With GGA-PBEsol, we obtain for tetragonal yttrium gallium nitride YGaN2 in P-4m2, #115 (fixed InGaN2 cell) (remark: without LO-TO splitting) a highest zone-center phonon of 667 cm-1.

With MACE-MPA-0 (machine-learned potential), we obtain for trigonal niobium tungsten chromium nitride NbW3CrN5 in P3m1, #156 a formation energy of -0.4 eV/atom.

Calculations on hexagonal Ir2Cu3Al3 intermetallic in P-6m2, #187 (under an applied pressure of 4 GPa) with GGA-PBE yield a volume of 14 Å³/atom.

With PET-MAD-S 1.6 (machine-learned potential), we obtain for cubic KMg2Ga intermetallic in F-43m, #216 (remark: without LO-TO splitting) a highest zone-center phonon of 191 cm-1.

Calculations on trigonal In2AlP2As in P3m1, #156 with HSE06@PBE yield a calculated smallest direct gap of 1.330 eV.

With WC, we obtain for a 2D form of W2SSe3 (remark: doubtful) an ionization potential of 5.4 eV.

With GGA-PBEsol, we obtain for orthorhombic Al3P2As in Imm2, #44 a hole mass (harmonic mean over directions) of 0.308 m_e, a shear modulus (Hill average) of 43.64 GPa, a Young's modulus (Hill average) of 111.2 GPa, a Poisson's ratio (Hill average) of 0.274 and a Vickers hardness (empirical estimate) of 6.589 GPa.

Calculations on tetragonal calcium aluminum tantalum oxide Ca2AlTaO6 in P4/mmm, #123 with GGA-PBEsol yield a volume of 12 Å³/atom.